First-principles data

Calculations on ScPdGa (space group Cmcm) with hybrid DFT (HSE06) yield a computed band gap of 0.00 eV. Calculations on SnGeO4 (space group Cmmm) with hybrid DFT (HSE06) yield a computed band gap of 3.05 eV. With PBEsol+DMFT, we obtain for CuAu-I-type MnNi a computed band gap of 0.00 eV. As measured, MnNi (L1_0, P4/mmm) has a band gap of 0 eV (a metal, no gap). With DFT (LDA), we obtain for YMgAl (space group P-62m) a computed band gap of 0.00 eV. With mBEEF, we obtain for In3N2P (space group P3m1) a computed band gap of 0.00 eV. Calculations on Bi3AsTe6 (space group R3m) with r2SCAN+D3(BJ) yield a computed band gap of 0.47 eV. Calculations on La2Br4ICl (space group Amm2) (P = 2 GPa) with DD-RSH-CAM+SOC yield a computed band gap of 3.79 eV. With DFT (r2SCAN), we obtain for Cs2CdS2 (space group Ibam) (-0.8% biaxial strain in the (010) plane) a computed band gap of 2.87 eV. With hybrid DFT (HSE06), we obtain for barium sulfate (space group I41/amd) a computed band gap of 7.35 eV. Calculations on MgZn3Se2Te2 (space group P3m1) (using the CdZn3Se2Te2 cell parameters) with hybrid DFT (HSE06) yield a computed band gap of 1.40 eV. With hybrid DFT (HSE06), we obtain for Sr9Te2Se (space group C2/m) (using the Ba9Te2Se cell parameters) a computed band gap of 0.00 eV. With DD-RSH-CAM+SOC, we obtain for Li2CdSiSe3Te (space group Cm) a computed band gap of 2.75 eV.